compound & system & functional & remark & result \\
\hline
CaSnO₃/SrTiO₃ heterostructure on a (001) SrTiO₃ substrate & - & a dielectric-dependent hybrid with spin–orbit coupling & - & VBM of CaSnO₃ relative to SrTiO₃ -1.109 eV; calculated energy gap of CaSnO₃ 5.189 eV; calculated energy gap of SrTiO₃ 3.447 eV \\
a-Al₂O₃/crystalline OsPt interface, with 2 interfacial O atoms per nm² & - & r2SCAN meta-GGA & a learned potential made the glass & work function of the separated electrode 5.815 eV; ideal work of separation with unrelaxed surfaces 1.256 J m⁻² \\
NiGe(010)/Ge(001) interface with Si substituted for Ge & 1.55×10¹⁴/cm² & r2SCAN meta-GGA & the Fermi level reaches a band edge; an idealized interface; this method failed its lab check & barrier height for electrons (ΦB,n) 0.35 eV; p-type SBH 0.01 eV \\
AgTaO₃/BaSnO₃ heterostructure on a (001) NdScO₃ substrate & - & a dielectric-dependent hybrid with spin–orbit coupling & this method failed a lab check: barrier for electrons & CBM of BaSnO₃ relative to AgTaO₃ -0.633 eV \\
Cmcm ScSi(001) on R-3m MgAl2Se4(0001) & - & r2SCAN+rVV10 & - & minimum interfacial distance 3.17 Å; interface dipole (ID) 0.32 eV \\
tetragonal Ba₂ZrO₄(001) deposited on trigonal BaMg₂Bi₂(0001) & - & r2SCAN+rVV10 with HSE06 band edges & - & VBM of Ba₂ZrO₄ relative to BaMg₂Bi₂ -4.10 eV; CBM of Ba₂ZrO₄ relative to BaMg₂Bi₂ -0.06 eV \\
I4/mmm SrO2(001) on Fm-3m GeTe(110) & - & r2SCAN+rVV10 & - & W_sep 0.35 J m⁻²; minimum interfacial distance 2.89 Å; interface dipole (ID) -0.36 eV \\
W(110) on BeAl2O4(101) (olivine structure) & - & r2SCAN+rVV10 & this method failed a lab check: a work of adhesion's change between two substrates & W_sep 2.14 J m⁻²; adhesion work (no more than twice the surface energy of the metal) 2.14 J m⁻²; contact angle 117 deg \\